{"formula": "CaCr7O12", "sg": "Im-3", "xc": "r2SCAN", "magnetic moment [μB/atom]": 1.00}
{"formula": "orthorhombic Cu2U", "sg": "No. 63", "xc": "rVV10", "magnetic moment [μB/atom]": 0.80}